Calculated properties

Calculations on KS9 (C2) with r2SCAN+rVV10 yield a formation energy of -0.21 eV per atom. Calculations on rock salt CrN (No. 225) with HSE06 yield a calculated least direct gap of 1.87 eV. With r2SCAN+DMFT at 600 K with a fixed double counting, paramagnetic, we obtain for half-Heusler MnIrSb (No. 216) (double counting: fixed, kelvin: 600) a paramagnet's gap by DMFT of 0.0 eV, a paramagnet's largest lasting local moment along one axis by DMFT of 3.54 μB and a largest instantaneous local moment along one axis by DMFT of 3.72 μB. With the study of adsorption in HSE06 (starting from r2SCAN's structures), we obtain for the (0 1 0) facet of orthorhombic AlSi4C4N (No. 31) (slab: large) an adsorption energy of O by HSE06 of 1.51 eV, an adsorption energy of S by HSE06 of -0.07 eV and an adsorption energy of O less that of S by HSE06 of 1.58 eV. With r2SCAN+rVV10, we obtain for tetragonal Ba8B12S7 (No. 123) a volume of 20.6 Å³ per atom. Calculations on monoclinic Mg2ZnBeTe4 (No. 7) with r2SCAN+rVV10 yield a volume of 29.1 Å³ per atom. Calculations on monoclinic KLaHf2O6 (No. 11) with HSE06 yield a net magnetic moment of 0.00 μB per atom. With r2SCAN, we obtain for monoclinic DyMgB5O10 (No. 14) a formation energy of -2.92 eV per atom. With r2SCAN, we obtain for the (1 0 3) facet of tetragonal TaWSi4 (No. 123) a work function of 4.36 eV. Calculations on W3B (Cmcm) with r2SCAN yield a volume of 13.2 Å³ per atom. Calculations on rhombohedral Ag24GaSi7O32 (No. 146) with r2SCAN yield a net magnetic moment of 0.13 μB per atom. With r2SCAN, we obtain for monoclinic Cu2SiSe3 (No. 9) a volume of 20.7 Å³ per atom. With r2SCAN, we obtain for monoclinic Cs2In2O3(O2) (No. 5) a density of 5.05 g/cm³ and a cohesive energy of 3.67 eV/atom. With r2SCAN+rVV10, we obtain for rhombohedral NaZr2B5 (No. 166) a mean surface energy of the equilibrium shape of 0.89 J/m², a share of the equilibrium shape on its main form of face of 78 %, a flatness of the equilibrium shape of 6.61, an elongation of the equilibrium shape of 1, a sphericity of the equilibrium shape of 0.54 and a formation energy of a 5 nm particle of -0.615 eV per atom. With r2SCAN+D4, we obtain for triclinic Mg2FeRu(P2O7)2 (No. 2) a bulk modulus of 127 GPa. Calculations on BiVO4 (I41/acd) with r2SCAN yield a Debye mean of the sound speeds of 2.34 km/s, a highest sound speed in any direction of 5.00 km/s, a lowest sound speed in any direction of 1.31 km/s, an acoustic impedance of a polycrystal of 26.9 MRayl and a least lattice thermal conductivity at 300 K by Cahill's model of 0.76 W/(m K). Calculations on Sc3CO2 (C2/c) with r2SCAN yield a surface energy of the lowest termination of the easiest face of 1.34 J/m² and a work function of the lowest termination of the easiest face of 1.76 eV. With r2SCAN, we obtain for the (2 1 1) facet of tetragonal ordered CuSe0.5S0.5 (No. 122) a surface energy of 0.50 J/m². With r2SCAN, we obtain for trigonal CoRuAu (No. 156) a formation energy of 0.20 eV per atom. With r2SCAN, we obtain for the (1 0 0) facet of monoclinic LaY3Hf2Ta2N10 (No. 6) a surface energy of 1.63 J/m². With r2SCAN, we obtain for trigonal MgBe2(PO4)2 (No. 147) a net magnetic moment of 0.00 μB per atom. With r2SCAN+rVV10, we obtain for the (1 1 1) facet of triclinic (CO2)(TeF6) (No. 2) a surface energy of 0.11 J/m². With r2SCAN, we obtain for the (110) surface of AgCuAl2Te4 (I-4) a surface energy of 0.35 J/m². Calculations on hexagonal BaMg20B32 (No. 187) (no spin) with r2SCAN yield a volume of 12.8 Å³ per atom.